First-principles data

compound & system & functional & remark & binding energy (positive if bound) relative to 2 separate atoms of interstitial H 4.9 Å into the amorphous Al2O3 (Fermi level at the CBM of bixbyite In2O3) [eV] \\
\hline
O vacancy with 2 added H atoms near the amorphous Al2O3/bixbyite In2O3(001) interface & 0.1 Å into the amorphous Al2O3 from interface 1 & HSE06 & one site in one model; includes a wider rearrangement of the stack; the passivant doesn't stay bonded at the defect; the defect moves or rebonds away from this site; an unsure charge correction; not checked against measurements & 0.81 \\